Simulation summary

r2SCAN+rVV10 run on Sn2Cd2SeSTe2 (Pm) finished: Cd–neighbour distance averaged over the 3 closest atoms = 2.840 angstrom